[HSE06 ΔSCF on r2SCAN+rVV10 geometries] α-cristobalite SiO2(101) surface with 4.9 single silanol groups per nm², C atom (in C3H9NSi; bonded to 3 H and N; one of 2 alike) of the adsorbed product of the step O-SiMe2(NMe2)* + H → O-SiMe(NMe2)* + CH4 (earlier: SiMe2(NMe2)2 binds at O-H and loses NMe2 as HNMe2), adsorbed at a surface density of 0.61 × 10¹⁴ per cm² (remark: not checked against measurements; the product may have lower forms): C 1s core-electron binding energy shift (ΔCEBE) from C with 3 H and one N as bonded neighbors in an isolated Me2Si(NMe2)2 molecule = 0.22 eV